With DFT-r2SCAN, we obtain for Nb3Pd4C3 [P4/nmm] a density of 9.47 g/cm³, a decomposition energy (negative if stable) of 97 meV per atom, an energy of cohesion of 6.21 eV/atom and an electronic density of states at the Fermi level N(EF) of 0.61 per eV per atom. Calculations on Cu₃FeSc₃RhO₉ [No. 156] with r2SCAN+U yield an energy gain of the lowest magnetic state found (collinear or noncollinear) over the trial's own order of 20.4 meV per magnetic atom, a frozen-geometry noncollinear (NCL) energy gain of 23.5 meV per magnetic atom, a relative spin angle θ for the closest neighbors that are not collinear of 120 degrees, an E(lowest collinear) − E(noncollinear) of 20.4 meV per magnetic atom, an E(lowest coplanar or collinear) − E(noncoplanar) of 0.0 meV per magnetic atom and an energy gain of the most stable spin configuration, collinear or otherwise, over ferromagnetic alignment of 284 meV per magnetic atom. Calculations on Sc₄N [No. 123] with DFT-r2SCAN yield a formation energy of -0.75 eV/atom. With DFT-r2SCAN, we obtain for Zr9C [Cmmm] a net magnetic moment μ of 0.00 μB/atom.